| Formula | Space group | Case | Theory | Remark | Surface energy [J/m2] |
|---|---|---|---|---|---|
| rock-salt scandium mononitride | Fm3̄m | (110) surface, 11.2 Å thick layer | DFT-PBE | - | 2.7 |
| ordered Cd₀.₅Mg₀.₅Te | P3m1 | (112̄0) surface, 4.6 Å thick layer | DFT-PBEsol | doubtful: it includes the strain energy of another functional's geometry | 0.3 |
| B20 cobalt monogermanide | - | (001) surface, 13.9 Å thick layer | DFT-PBE | - | 1.3 |
| ZnSnPAs | R3m | (112̄0) surface, 4.1 Å thick layer | DFT-PBEsol | doubtful: it includes the strain energy of another functional's geometry | 0.5 |
| NaCl-type lanthanum monophosphide | - | (001) surface, 18.1 Å thick layer | DFT-PBE | - | 0.6 |
| K₂HgO₂ | I4/mmm | (100) surface, 7.8 Å thick layer | revPBE+D3(BJ) | doubtful: it includes the strain energy of another functional's geometry | 0.6 |
| Zn₄SSeTe₂ | Cm | (010) surface, 4.2 Å thick layer | DFT-PBE | - | 0.2 |
| RhTaO4 | I41md | (110) surface, 9.5 Å film | BLYP | doubtful: it includes the strain energy of another functional's geometry | 1.1 |
| IrNiSi₂ | Pmn2₁ | (100) surface, 7.0 Å thick layer | DFT-r2SCAN | doubtful: it includes the strain energy of another functional's geometry | 2.2 |
| Co₂PtSi₆ | P3̄m1 | (101̄0) surface, 13.2 Å thick layer | DFT-r2SCAN | doubtful: it includes the strain energy of another functional's geometry | 1.8 |
| fluorite CdF2 | Fm-3m | (110) surface, 5.8 Å film | PET-OMAD-S (machine-learned potential) | - | 0.6 |
| WC-type molybdenum monophosphide | - | (112̄0) surface, 9.6 Å thick layer | DFT-PBE | doubtful: it includes the strain energy of another functional's geometry | 2.5 |